Compound; Case; Method; Remark; Mean d(M–O_2c) on the lower-E_vac face [angstrom]; Average Bader charge of 2-fold cation-coordinated oxygen at the lower-vacuum-level surface [e]; Mean d(M–O_3c) on the lower-E_vac face [angstrom]; Average Bader charge of 3-fold cation-coordinated oxygen at the lower-vacuum-level surface [e]
freestanding Hf0.5Zr0.5O2 membrane with (100) faces and 8 cation layers, derived from the tetragonal P42/nmc polymorph; indexed on a 3.6 × 3.6 × 5.2 Å cell, Hf and Zr in alternate planes, 1×2 cell, bare; r²SCAN+rVV10; "not checked against measurements; it may have no barrier to the lower form; only metastable"; 2.04; -1.25; 2.16; -1.31